Computed values

We ran r²SCAN+rVV10 on TiSi(110) on a K₃Sb(10-11) substrate and found that its closest atomic contact across the interface is 2.78 Å and its interface dipole is 2.58 eV.
We ran r²SCAN+rVV10 on Cmmm Nb5B6(010) on R-3m La2GeI2(0001) and found that its closest atomic contact across the interface is 2.88 Å and its interface dipole is -0.36 eV.
When Zr₃AlN(001) on a cubic HfO₂(111) substrate is calculated with r²SCAN+rVV10, the closest atomic contact across the interface is 2.17 Å and the interface dipole is 0.34 eV.
When CuAl₂(211) on an AlSb(110) substrate is calculated with r²SCAN+rVV10, the closest atomic contact across the interface is 2.37 Å and the interface dipole is -0.18 eV.
We ran r²SCAN+rVV10 on PtCoO₂(01-12) on a NbFeSb(110) substrate and found that its closest atomic contact across the interface is 2.03 Å and its interface dipole is 1.14 eV.
When Cmcm CaPtO3(001) on R-3m RbTmO2(0001) is calculated with r²SCAN+rVV10, the closest atomic contact across the interface is 2.30 Å.
When NiAl(110) on a ZnGeN₂(010) substrate is calculated with r²SCAN+rVV10, the closest atomic contact across the interface is 1.88 Å and the interface dipole is -0.11 eV.
When LaH₂(111) on a Ba₄Ta₂O₉(0001) substrate is calculated with r²SCAN+rVV10, the closest atomic contact across the interface is 2.52 Å.
We ran r²SCAN+rVV10 on Ti₅Si₃(10-10) on a tetragonal GeO₂(100) substrate and found that its closest atomic contact across the interface is 1.84 Å and its interface dipole is -2.05 eV.
We ran r²SCAN+rVV10 on NbTe₄(100) on a CdZnTe₂(100) [zincblende (110)] substrate and found that its closest atomic contact across the interface is 3.11 Å and its interface dipole is -0.36 eV.
When ZrRu(100) on a KLaO₂(10-14) substrate is calculated with r²SCAN+rVV10, the closest atomic contact across the interface is 2.19 Å and the interface dipole is 2.32 eV.
We ran r²SCAN+rVV10 on Ru₂B₃(10-12) on a TiS₂(0001) substrate and found that its closest atomic contact across the interface is 1.85 Å and its interface dipole is -0.82 eV.
We ran r²SCAN+rVV10 on PtSb(10-10) on a Sb₂TeSe₂(0001) substrate and found that its closest atomic contact across the interface is 3.24 Å.
When Ta(100) on a HfO₂(010) (Pbca) substrate is calculated with r²SCAN+rVV10, the closest atomic contact across the interface is 2.12 Å and the interface dipole is 0.25 eV.
We ran r²SCAN+rVV10 on ScS(100) on a SiSe₂(010) substrate and found that its closest atomic contact across the interface is 2.93 Å and its interface dipole is -1.12 eV.
When P-6m2 WN(0001) on R-3 CaSnO3(0001) is calculated with r²SCAN+rVV10, the closest atomic contact across the interface is 2.59 Å and the interface dipole is 2.95 eV.